First-principles data

Formula, Space group, Theory, Result
Au₅ZnBi, "P4/mmm, No. 123", r²SCAN, product of resistivity and electron mean free path along the least favourable axis 17.3 ×10⁻¹⁶ Ω m²
La₂YB₁₀O₁₉, "C2, No. 5", r²SCAN, bulk modulus 109 GPa
Na₂AuF₆, "P2₁/c, No. 14", r²SCAN, average gold spin moment with its induced spin polarisation included 1 Bohr magnetons
CsNa₃TiO₄, "P1̄, No. 2", r²SCAN, compression modulus 48 GPa
Mn₂O₃Br, "Pnma, No. 62", HSE, theoretical minimum direct band gap 1.68 eV
Ca₃Ni₇Cu₂, "R3̄m, No. 166", r²SCAN, Curie temperature (Tc) 85 K; T_ord (mean field) 112 K; Curie–Weiss temperature 111 K; magnon bandwidth W 392 meV
ordered LaTe₂Se₀.₅S₀.₅, "Amm2, No. 38", r2SCAN+rVV10, compression modulus 48 GPa
Ni12Ga3Sn, P4/mmm, r²SCAN, net spin moment μ_S from a spin-orbit calculation 3.02 μB per formula unit